Simulation summary

formula & case & theory & remark & ¹⁷O NMR quadrupolar coupling parameter C_Q [MHz] & quadrupolar asymmetry parameter η$_{Q}$ \\
\hline
InGaZnO$_{4}$ (amorphous, quench rate = 270 K/ps) & O atom (bonded to 3 In and 1 Ga; 3.13 Å from the defect) at an O vacancy holding two H (charge 0; as two H on metals; the missing O was bonded to 2 In, 1 Ga and 1 Zn; nearest metals Ga at 1.8 Å, In at 2.2 Å, In at 2.3 Å, Zn at 2.3 Å and In at 3.6 Å) & DFT-r2SCAN & such values missed their lab check; a learned potential made the glass & 1.97 & 0.61 \\